First-principles data

Q: What does DFT-PBE give for a neutral I vacancy in Ba2SbI (space group P3m1) (36-atom cell) (remark: doubtful)?
A: The total spin moment per cell is 0.000 μ_B and the maximum site-projected spin moment is 0.000 μ_B.

Q: What does DFT-PBE give for V_Zn (q = 0) in ZnO (36-atom supercell) (remark: doubtful: the moment doesn't fit the electron count, so bands are partly filled on this k-mesh)?
A: The total spin moment per cell is 1.76 μ_B and the maximum site-projected spin moment is 0.204 μ_B.

Q: What does SCAN give for Mg8O7N (space group I4/mmm) (far pair)?
A: The total spin moment per cell is 2 μ_B and the maximum site-projected spin moment is 0.533 μ_B.

Q: What does PBE+D3(BJ) give for H_i (q = 0) in MgPb3I8 (space group P2/m, monoclinic) (24-atom supercell)?
A: The total spin moment per cell is 1 μ_B and the maximum site-projected spin moment is 0.167 μ_B.